## a bilayer of boron phosphide on MoSSe (Se-Mo-S from the bottom) in AbA Ca stacking, sites lettered from the bottom, anions in capitals, strained to a common lattice
rev-vdW-DF2 results
remark: not checked against measurements; sensitive to the choice of valence shells
energy vs. the AbA Bc stacking: 38.72 meV per unit cell
spacing of the atomic planes bounding the van der Waals gap: 3.498 Å